DFT results

compound	space group	case	theory	result
ordered CsI₀.₁Cl₀.₉	P4/mmm, #123	-	r2SCAN+rVV10	bulk modulus 20 GPa
TiB₃O₆	P6₃cm, #185	-	DFT (r2SCAN)	average volume per atom 12 Å^3/atom
TiAlSi	Fdd2, #43	-	DFT (r2SCAN)	density 3.75 g/cm^3; ΔE vs. competing phases 191 meV atom⁻¹; cohesive energy per atom 4.68 eV/atom; density of states at the Fermi level 0.68 per eV per atom
Co4CuGa9Ge2	P2	(110) surface, no spin	r2SCAN+rVV10	surface formation energy 1.2 J/m²